crystal  symmetry  case  theory  remark  result
FrRbMnF6  F-43m  -  DFT-r2SCAN  -  average electron effective mass 3.95 m_0
GeTe  -  V_Te⁰ in a sheet, 32-site supercell  HISS  -  calculated largest gap near EF 1.791 eV; calculated electronic gap between occupied and empty levels 1.791 eV
CsRbOsO4  I-4  -  DFT-r2SCAN  -  Debye temperature from elastic constants 94.40 K
Ga3Al2P3Sb2  R3m  Ge_Al (next to 4 P), with 25% germanium  DFT-r2SCAN  -  DOS within ~0.4 eV of EF 0.080 states/eV per atom
TiPt8  I4/mmm  Au_Ti, with 20% gold  DFT-PBEsol  -  DOS within ~0.4 eV of EF 0.953 states/eV per atom
NiI3  R-3  -  HSE06+D3(BJ)  -  calculated energy band gap 0.00 eV
ZnNbF6  P312  (11-20) surface, 10.0 Å film  DFT-r2SCAN  -  work function φ 4.95 eV
SrRh2O6  P-31m  O_i⁰, 27 atoms per supercell, pure elements as reference  DFT-r2SCAN  -  formation energy 0.56 eV
KScIn2Br6  R3  V_In⁰ (site 1 of 2), 30 atoms per supercell, pure elements as reference  PET-OMat-S (machine-learned potential)  -  formation energy 1.03 eV
Zr3Fe2Cu2P4  P-3m1  -  WC  -  DOS within ~0.4 eV of EF 0.496 states/eV per atom
Sr2ScO3F  P4/nmm  (100) facet, 6.0 Å thick film  DFT-HSE06  -  VBM depth below vacuum 4.72 eV
Ca2MnSnSe4  P2/m  O_i⁰, 32-site supercell  r2SCANh  -  calculated largest gap near EF 1.084 eV; calculated electronic gap between occupied and empty levels 0.627 eV; total spin magnetic moment of the cell 20 Bohr magnetons; maximum spin magnetic moment on a single atom 4.629 Bohr magnetons
wolframite NiWO4  -  Se_O (next to 1 Ni and 2 W), 1-in-16 replacement  r2SCAN+rVV10  not the ground state; doubtful: it includes the strain energy of another functional's geometry  substitution energy 5.18 eV
Ga4SnSb2Te  I-42m  Se_Te, 1-in-4 replacement  BEEF-vdW  -  substitution energy -0.23 eV
Li3Hg2In3S8  P-4  -  DFT-HSE06  -  average volume per atom 23.6 Å3/atom
Pd4BiAs3  Imm2  (010) facet, 18.0 Å thick film  optB88-vdW  -  work function φ 5.09 eV
Ag2BiO3  Pnn2  Zn substituting for Ag (3-fold site), 1 in 8  DFT-r2SCAN  -  total spin magnetic moment of the cell 1 Bohr magnetons; maximum spin magnetic moment on a single atom 0.172 Bohr magnetons
tetragonal YC2  -  Ta_Y, 1-in-8 replacement  DFT-PBEsol  -  lattice parameter along the a axis 3.559 Å; lattice parameter c 6.092 Å; mean dopant-site bond length (CN = 10) 2.413 Å; relative change in mean atomic volume -4.430 %
CdHg2Se2Te  Cmc21  (100) facet, 13.2 Å thick film  DFT-HSE06  -  VBM depth below vacuum 5.82 eV
BaMg2Si2  I4/mmm  -  MVS  -  calculated energy band gap 0.00 eV
SnGe  Cm  Si_Ge (site 4 of 4), 1-in-16 replacement  r2SCAN+SOC  -  DOS within ~0.4 eV of EF 0.107 states/eV per atom
ErCoSi2  Cmcm  -  DFT-HSE06  -  calculated energy band gap 0.00 eV
Ti3Pd5  P4/mmm  Cd_Pd (next to 5 Pd and 5 Ti), with 20% cadmium  WC  -  DOS within ~0.4 eV of EF 0.934 states/eV per atom
Hf2Se3Te  P2/m  -  HSE06+D3(BJ)  -  calculated electronic gap between occupied and empty levels 0.000 eV